Simulation summary

Calculations on Fe4As4SbP3 [Cm] with HSE06 (remark: doubtful: it includes the strain energy of another functional's geometry) yield an energy of mixing ΔE_mix (reference states: FeAsP and FeAsSb, both in space group P2/m) of -4.622 meV per atom.